DFT results

We ran DFT (r2SCAN) on ordered Ba0.25Sr0.75O2 in Imm2 (remark: doubtful: the cell and its end members may not have kept one structure) and found that its formation energy referenced to the Cmcm phases of SrO2 and BaO2 is 16.54 meV/atom.